Calculated properties

At the r2SCAN+U level, triclinic NaTi$_{7}$V$_{7}$O$_{24}$(SO$_{4}$) [P1, triclinic] shows a highest magnetic moment on any atom of 1.59 μB, a J$_{s}$ of 0.00 T and an energetic preference for ferromagnetism over the lowest-lying alternative ordering of -2 meV per magnetic atom.
At the r2SCAN+U level, orthorhombic Ba$_{4}$La$_{2}$Fe$_{3}$GaO$_{12}$F$_{2}$ [Pmma, orthorhombic] (remark: the magnetic order is undecided) shows a highest magnetic moment on any atom of 3.91 μB and an energetic preference for ferromagnetism over the lowest-lying alternative ordering of -189 meV per magnetic atom.